Calculated properties

formula  symmetry  case  functional  remark  result
AlScN2  #8  -  PBEsol  -  calculated band gap 2.95 eV
Sn2S3Se  Ima2  Ga substituting for Sn (next to 4 S and 2 Se), 1 in 8  PET-OMat-S (machine-learned potential)  -  substitution energy 0.43 eV
SnGe2Si3N8  #6  substitutional Al on the Ge site (AlGe) (site 1 of 2), 1/4 substitution  PBEsol  -  lattice constant a 7.904 Å; lattice constant b 3.037 Å; lattice constant c 8.017 Å; mean distance from the doped site to its 4 nearest neighbours 1.866 Å; change in volume per atom 0.436 %
Al4GaSb5  #8  neutral Sb vacancy (VSb) (next to 3 Al and 1 Ga), vs. pure elements, 50 atoms/cell  PBEsol  doubtful  defect formation energy 3.23 eV
RuLaBa2O6  #148  -  PBE  -  lattice constant a 6.127 Å; lattice constant c 14.81 Å
Ga2In4P3Sb2As  #8  -  PBE+rVV10L  -  calculated band gap 0.00 eV
Ti3CrN4  Pm-3m  Bi substituting for Cr, 1 in 4  LAK  -  density of states within about 0.4 eV of the Fermi level 0.365 states/eV per atom; spin polarisation near the Fermi level -7.37 %; net spin moment of the cell 7.666 μB; largest spin moment on one atom 2.751 μB
Al5N3As2  #119  (100) surface, 5.3 Å slab  vdW-DF  -  density of states within about 0.2 eV of the Fermi level 0.102 states/eV per atom
Ga5InAs6  #6  -  PBEsol  -  shear modulus (Hill average) 39.01 GPa; Young's modulus (Hill average) 97.79 GPa
rock-salt caesium bromide  #225  neutral Cs vacancy (VCs), in the bromine-rich limit, using a cell of 32 atoms  SevenNet-l3i5+D3(BJ) (machine-learned potential)  -  defect formation energy -0.92 eV
NbTa2C3  #164  -  LDA  -  volume 10.7 Å³/atom
NbTaScLuO8  #3  -  PBEsol  -  energy of mixing from Lu2TaNbO8 and Sc2TaNbO8 in the P2 structure 13.65 meV/atom